Computed values

monoclinic Ga3Pt2Y2 (space group C2/m); DFT (PBEsol); ΔHf: -0.96 eV per atom
monoclinic Ti2Zr2B3 (space group C2/m); RPA@r2SCAN; ΔHf: -0.34 eV per atom